Computed values

CdI2-type hafnium disulfide, 2D slab, 3-layer stack by rVV10 => electron effective mass m* 0.47 mₑ
lead bromide in #186, 2D slab, 2-layer stack by rVV10 => electron effective mass m* 0.31 mₑ
NbTaAl₂O₈ in #8 by LDA => electron effective mass m* 1.34 mₑ
red mercuric iodide by LDA => electron effective mass m* 0.19 mₑ; vs measured: HgI2 (phase not stated): electron mass = 0.39 m_e (along c, polaron mass, at 5 K or lower, cyclotron resonance)
AlGa₂In₂P₂As₃ in #8 by LDA => electron effective mass m* 0.05 mₑ
Al₄Bi₂ScLaO₁₂ in #111 by LDA => electron effective mass m* 0.40 mₑ
2H-tungsten disulfide in #194 by rev-vdW-DF2 => electron effective mass m* 0.52 mₑ
BiSbTe₃ in #160, 2D slab, 2-layer stack by LDA => electron effective mass m* 0.08 mₑ